Computed values

- SnSi$_7$ (tin silicide) in P-43m, bismuth atom occupying a silicon lattice site (next to 3 Si and 1 Sn), sublattice concentration 1/28: DFT-PBE calculated largest spacing between adjacent energy levels near the Fermi level 0.222 eV, calculated energy gap between occupied and unoccupied states 0.000 eV
- rock-salt HfN in Fm-3m, S substituting for N, 1 in 16: DFT-PBE unit-cell edge length a 4.590 angstrom, mean dopant–neighbour distance over the 6 closest atoms 2.467 angstrom, volume change per atom 3.104 %